elemental silicon, point defect Au_{i}, spin-polarized, total moment 1 μB at charge state 0 and 0 μB at charge state -1, not the lowest-energy structure but a metastable one at charge state -1
functional: DFT-r2SCAN
remark: one charge is never the lowest (negative U); one charge would lose its carrier to a band; such energies were too low in their lab check
vertical emission energy if radiative (hole capture at charge -1): 0.77 eV